Computed values

Q: What does ωB97M-V/C-PCM//B3LYP-D4 give for aqueous OH⁻ attack on the Si-H bond of the silicon native oxide model cluster Si(OSiH3)2(SiH3)-H in the presence of N(CH3)4⁺ (3 further explicit waters, etchant at 1 mol/L, its parts already together, associative path) (remark: this method missed its lab check; the change with temperature is unreliable)?
A: The log10 of the Eyring rate per bond in s⁻¹ (80 °C, 1 mol/L of preassociated etchant) is 7.2.